MgPb₂SnS₄ (C2/m) by PBEsol => lowest q = 0 optical phonon frequency ν_opt (minus sign if imaginary) 51.49 cm⁻¹
AuCd2SnBi (P3m1) by MACE-MPA-0 (machine-learned potential) => formation energy per atom 0.0 eV per atom
ZrSnS2Se2 (Cm) by HSE06+D3(BJ) (remark: doubtful) => calculated minimum vertical band gap 0.974 eV
Sn₃O₄ (P2₁/c) by HSE12s => calculated minimum vertical band gap 2.975 eV
S (P2₁/c), +2% biaxial strain in the (010) plane by rev-vdW-DF2 => elastic strain energy 0.521 meV atom⁻¹, average of the two in-plane principal stresses (tension taken as positive) 0.323 GPa
BaNbP2 (R-3m) by PET-OMat-S (machine-learned potential) => mean atomic volume 23 Å³ per atom
L10 CoNi (P4/mmm), started as Cmmm by PET-OMat-S (machine-learned potential) => ΔE (vs. P4/mmm phase) 0.22 meV atom⁻¹
Ag₂CaSiSSe₃ (Cm) by r2SCAN => arithmetic mean of the Voigt and Reuss shear moduli 9.31 GPa, Young's modulus E in the Hill approximation 25.94 GPa, ν_VRH 0.393, speed of sound (longitudinal, polycrystalline) 3.415 km/s, polycrystalline transverse sound velocity 1.436 km/s
LuScMn₄C₄ (F222), +1.2% biaxial strain in the (001) plane by r2SCAN+SOC => electronic DOS in a window of about ±0.2 eV centered on the Fermi energy 0.714 states/eV per atom
LiBGeS₄ (C2) by PBEsol => formation energy per atom -0.5 eV per atom
Rb₂CuAgHfTe₄ (C222), at 1 GPa by r2SCAN => calculated band gap 1.6 eV
Fe₂S₃ (P2₁/m) by PBEsol => mean atomic volume 13 Å³ per atom
CrAsS₄, freestanding sheet, on the lattice of CrPS4 by PBEsol => net spin moment 0.5 Bohr magnetons per atom
Ca2SO (Pmma) by WC => formation energy per atom -2.5 eV per atom
WSn₄S₈Se₂ (P3m1) by r2SCAN+rVV10 => mean atomic volume 23 Å³ per atom
La₂TiGeO₇ (Cmc2₁), +3% shear strain between [001] and [100] by r2SCAN (remark: doubtful) => direction-averaged hole mass mh (harmonic mean) 4.674 m0